Calculated properties

## B₂Zr in P6/mmm, No. 191, vacancy-mediated hafnium diffusion, on Zr's site, paired with a vacancy of Zr
optB86b-vdW on r2SCAN geometries results
remark: not checked against measurements; may not be converged with the cell's size
impurity–vacancy binding energy (positive if attractive): 0.03 eV

## CZr in Fm3̄m, No. 225, vacancy-mediated cadmium diffusion, on Zr's site, paired with a vacancy of Zr
PBEsol on r2SCAN geometries results
remark: not checked against measurements
impurity–vacancy binding energy (positive if attractive): 3.86 eV